Compound	Space group	System	Method	Pt site moment, m(Pt) [μB]	Defect relaxation volume [Å3]	Minimum Pt-B distance [Å]
NbB2	P6/mmm	added Pt atom, having taken the site of one B, which it pushed off	r²SCAN	0	25.6	2.02